With DD-PBE0 on HSE06 geometries, we obtain for vanadium replacing Zr in monoclinic O2Zr (space group P2_1/c, No. 14) (charge -1, spin 1, about C1 symmetry, nucleus: O with 1 V at 2.13 Å and 3 Zr at 2.13 to 2.24 Å, 2.13 Å from the atom with the most spin) a Fermi contact hyperfine coupling a_iso of ¹⁷O of 1.83 MHz, a ¹⁷O anisotropic hfi parameter (A∥ − a)/2 of -1.30 MHz, an oxygen-17 quadrupole coupling constant (QCC) of -1.02 MHz and a Voronoi atomic spin population ρ of 0.012 electrons. Calculations on B_{Mg}-H_{i} in B1 MgO (charge +1, spin 1/2, about Cs symmetry, nucleus: O with 1 H at 1.15 Å and 5 Mg at 2.12 to 2.14 Å, 2.62 Å from the atom with the most spin) with DD-PBE0 on HSE06 geometries (remark: this charge is never the stable one) yield a Fermi contact hyperfine coupling a_iso of ¹⁷O of -141 MHz, a ¹⁷O anisotropic hfi parameter (A∥ − a)/2 of -26.9 MHz, an oxygen-17 quadrupole coupling constant (QCC) of -4.89 MHz and a Voronoi atomic spin population ρ of 0.163 electrons.